First-principles data

UBa2Na2O2S4 in P-1, triclinic, at 300 kelvin | r2SCAN | phononic part of the thermal conductivity for heat flow along the crystallographic a axis: 0.99 W/m·K | lattice thermal conductivity along the b axis: 0.84 W/m·K | lattice thermal conductivity along the c axis: 0.95 W/m·K